Calculated properties

crystal; symmetry; theory; result
Sc6SnGeSe4; C2/m; SevenNet-l3i5 (machine-learned potential); "modulus of rigidity (Hill average) 31.19 GPa; E_Hill 82.57 GPa; Poisson's ratio from the Hill-averaged bulk and shear moduli 0.324; longitudinal wave speed cL in a polycrystal 4.884 km s⁻¹; polycrystalline shear wave velocity 2.493 km s⁻¹; elastic-constant Debye temperature TD 299.4 K"
AgCaPt4; F-43m; PET-OMat-S (machine-learned potential); "modulus of rigidity (Hill average) 44.07 GPa; E_Hill 119.8 GPa; C11 186.6 GPa; C12 119.5 GPa; C44 52.88 GPa; Poisson's ratio from the Hill-averaged bulk and shear moduli 0.359"